DFT results

With PBEsol, we obtain for substitutional tellurium on the phosphorus site in ordered SrPd2P0.5Sb1.5 (P-4m2, No. 115) (substitution level 1/4) a near-Fermi-level density of states (DOS, window half-width ≈ 0.4 eV) of 0.465 states/eV per atom.

Calculations on La2CuSi2(010) surface (C2/m, No. 12) (8.4 Å thick) with HISS yield a theoretical energy band gap of 0.00 eV.